DFT results

SevenNet-0+D3(BJ) (machine-learned potential) gives phosphorus at the oxygen position (P_O) (5-fold site) in orthorhombic dicadmium stannate (1 out of 16) a substitution energy of 3.89 eV.
DFT-LDA predicts that a neutral oxygen interstitial defect (Oᵢ) in PtRhFe₄ (space group F4̄3m) (24-atom supercell, referenced to the pure elements) (remark: doubtful: it includes the strain energy of another functional's geometry) has a formation energy E_f of -0.61 eV.
HSE06 hybrid DFT gives sodium at the yttrium position (Na_Y) in AlB2-type yttrium diboride (1 out of 8) an average DOS within approximately ±0.4 eV of the Fermi level of 0.185 states/eV per atom.
HSE06 hybrid DFT predicts that a (112̄0)-oriented ZnNiBe₆ surface (space group R3̄m) (film thickness 5.5 Å) (remark: doubtful: it includes the strain energy of another functional's geometry) has a surface energy γ of 1.79 J/m².
HSE06 hybrid DFT gives a (101̄1)-oriented Ag₂CaLi₂As₂ surface (space group R3̄m) (film thickness 11.2 Å) a computed minimum direct band gap of 0.666 eV.
PET-OMat-S (machine-learned potential) gives a (100)-oriented TiRb₂Cl₄Br₂ surface (space group I4/mmm) (film thickness 3.6 Å) a surface energy γ of 0.08 J/m².
GGA-PBEsol gives a (010)-cut slab of AlGa₂Mg₃ (~7 Å thick ({001} of the parent tetragonal lattice), outermost Mg replaced by Cd) a mean nearest-neighbour (NN) spacing of 2.814 angstrom, a distance between the outermost atomic planes of 4.662 angstrom and a substituent–host NN distance in the slab of 2.808 angstrom.
HSE06 hybrid DFT predicts that a (100)-oriented IrY₃O surface (space group Cmcm) (film thickness 3.7 Å) has a work function Φ of 2.83 eV.
HSE06 hybrid DFT predicts that InTlAs₂P₄Se₁₂ (space group P1) has a computed band gap of 1.89 eV.
GGA-PBEsol gives a neutral lanthanum-on-indium antisite defect (La_In) in InLa₂Si₂ (space group P4/mbm) (30-atom supercell, referenced to the pure elements) a formation energy E_f of 0.34 eV.
HSE06 hybrid DFT predicts that a (110)-oriented CuAg₃La₄ surface (space group P4/mmm) (film thickness 10.5 Å) (remark: doubtful: it includes the strain energy of another functional's geometry) has a surface energy γ of 0.77 J/m².
HSE06 hybrid DFT predicts that NiCa₆As₂ (space group P6̄2m) has an average DOS within approximately ±0.2 eV of the Fermi level of 0.458 states/eV per atom.